Computed values

* Y2VMnC3 in C2/m: r2SCAN meta-GGA magnetic moment 0.0 μB per atom
* Sc2WN4 in Fd-3m: r2SCAN meta-GGA magnetic moment 0.0 μB per atom
* Ni2FeCrO5 in C2/m: r²SCAN+U magnetic moment 0.0 μB per atom
* Fe2O(AsO4) in P21/c: r²SCAN+U magnetic moment 0.0 μB per atom
* Zn2FeScO5 in Pnma: r²SCAN+U magnetic moment 0.0 μB per atom
* Ca3RhBi3 in P21/m: r2SCAN meta-GGA magnetic moment 0.0 μB per atom
* Al2Ti3O5 in Pmma: r²SCAN+U magnetic moment 0.0 μB per atom
* antifluorite Mg2Ge: r2SCAN meta-GGA magnetic moment 0.0 μB per atom
* ordered Sr0.4Ca0.6O in P-3m1: r2SCAN meta-GGA magnetic moment 0.0 μB per atom
* CoTiO4 in I41md: r²SCAN+U magnetic moment 0.2 μB per atom
* CaV4CoInSi in Cmcm: r2SCAN meta-GGA (remark: the magnetic order is undecided) magnetic moment 0.0 μB per atom
* GeMoO4 in R-3m: r2SCAN meta-GGA magnetic moment 0.0 μB per atom